First-principles data

Q: What does LC-ωPBE-D3(BJ)/SMD//B3LYP-D4 with no outer waters give for the aqueous conversion of [Hf(HPO4)(H2O)6]²⁺ (dodecahedral, singlet, ligand bound by 2 phosphoryl O, protonated at phosphoryl O) to [Hf(H2PO4)(OH)(H2O)4]²⁺ (pentagonal bipyramidal, singlet, ligand bound by 2 phosphoryl O, protonated at phosphoryl O ×2) (balanced by liquid water; ligand, in any protonation state: phosphate) (remark: not checked against measurements)?
A: The standard Gibbs energy change (ΔG°, 25 °C) is -3.2 kJ/mol.

Q: What does ωB97M-V/SMD//B3LYP-D4 with no outer waters give for the aqueous conversion of [In(H3SiO4)(OH)(H2O)4]⁺ (octahedral, singlet, ligand bound by 1 O, protonated at O ×3) to [In(H3SiO4)(OH)(H2O)5]⁺ (pentagonal bipyramidal, singlet, ligand bound by 1 O, protonated at O ×3) (balanced by liquid water; ligand, in any protonation state: silicate) (remark: not checked against measurements)?
A: The standard Gibbs energy change (ΔG°, 25 °C) is 15.3 kJ/mol.